Calculations on a (11-22) slab of yttrium antimonide (Y5Sb3) in P6_3/mcm with DFT-PBEsol yield a surface formation energy of 1.07 J m⁻².

With DFT-r2SCAN, we obtain for a (010) slab of HfVIr intermetallic in Cmcm a surface formation energy of 2.84 J m⁻².

Calculations on the (130) surface of SrYCuTe3 in Cmcm with r²SCAN+rVV10 yield a surface formation energy of 0.52 J m⁻².

Calculations on the (101) surface of Ta3Nb2Ru in C2/m with DFT-r2SCAN yield a surface formation energy of 2.58 J m⁻².

With DFT-r2SCAN, we obtain for a BaCN2(41-50) slab in R-3c a surface formation energy of 0.25 J m⁻².

Calculations on a B2 GdZn(100) slab with DFT-r2SCAN yield a surface formation energy of 1.30 J m⁻².

Calculations on an Y5Si2As2(100) slab in Cmce with DFT-r2SCAN yield a surface formation energy of 0.83 J m⁻².

With DFT-r2SCAN, we obtain for a (01-12) slab of silver tantalum tungsten oxide (Ag16Ta15WO48) in R-3 a surface formation energy of 1.21 J m⁻².

With r²SCAN+rVV10, we obtain for a (121) slab of strontium gallium tantalum oxide (Sr2GaTaO6) in I4/m a surface formation energy of 1.60 J m⁻².

With DFT-r2SCAN, we obtain for the (411) surface of AgAl8 in I4/mmm a surface formation energy of 0.97 J m⁻².

With DFT-r2SCAN, we obtain for a Na3Ca2SbS6(10-1) slab in C2/m a surface formation energy of 0.38 J m⁻².

With DFT-r2SCAN, we obtain for a (0001) slab of hafnium zinc antimonide (Hf5ZnSb3) in P6_3/mcm a surface formation energy of 1.55 J m⁻².